SrCu2O3 (space group Cmmm) by r²SCAN shifted to the HSE06 gap -> a-axis refractive index at 589 nm 3.11, n_b(589 nm) 2.39, index of refraction for c-polarized light (589 nm) 1.85